When Rh (Fm-3m, No. 225) (stretched along [111], otherwise unconstrained) is calculated with DFT-r2SCAN (remark: not checked against measurements; run without spin, though a magnetic state lies lower at the highest stress; approximate; only a few wavevectors were tested), the true stress at the onset of the first instability (soft phonon mode) is 30.0 GPa and the tensile ε_eng at instability onset is 9.0 %.

We ran DFT-r2SCAN on RuAl (Pm-3m) (in biaxial tension in (100), equal strains in the plane, free along its normal) (remark: not checked against measurements; run without spin, though a magnetic state lies lower at the highest stress; approximate; only a few wavevectors were tested) and found that its true stress at the onset of the first instability (soft phonon mode) is 29.1 GPa and its biaxial ε_eng at instability onset is 11.3 %.

When GaAs (F-43m, No. 216) ([110] compression with full transverse and shear relaxation) is calculated with DFT-r2SCAN (remark: not checked against measurements; approximate; only a few wavevectors were tested), the true stress at the onset of the first instability (elastic) is 25.1 GPa and the compressive strain (L_0 − L)/L_0 at the first loss of stability is 15.0 %.

When AlN (P63mc, No. 186) (wurtzite-type, uniaxial deformation normal to (11-20) without Poisson relaxation) is calculated with DFT-r2SCAN (remark: not checked against measurements; approximate; only a few wavevectors were tested), the true stress at the onset of the first instability (elastic) is 50.8 GPa and the tensile ε_eng at instability onset is 23.6 %.